Calculated properties

| compound | system | method | remark | quadrupole coupling C_Q of ¹⁷O [MHz] |
|---|---|---|---|---|
| low-density amorphous structure of InGaZnO$_4$ at 5.53 grams per cubic centimetre | O atom (bonded to 1 In, 1 Ga and 2 Zn; 2.30 Å from the defect) at an O vacancy (charge +2; the missing O was bonded to 3 Ga and 1 Zn; nearest metals Ga at 2.1 Å, Zn at 2.3 Å, Ga at 2.4 Å, Ga at 2.4 Å and Ga at 3.1 Å) | HSE06 on r2SCAN geometries | such values missed their lab check; a learned potential made the glass; the sign means little, as η is near 1 | 2.27 |